First-principles data

Task: estimate the r2SCAN on r2SCAN+rVV10 geometries result for a surface O atom (bonded to H and 3 Y; 0.5 Å below the adsorbate-free surface's top heavy atom) beside reacted acetic acid (split into C2H3O2 (on Y) and H (on O)) on bixbyite Y2O3(111) fluorinated to 3.1 bridge-bonded F atoms nm⁻² (areal coverage of 0.52 per square nanometer) (remark: other products may be lower).
Answer: ground-state q_Bader(O) -1.41 e and Bader charge on O in the core-hole state, including the charge of the hole -1.01 e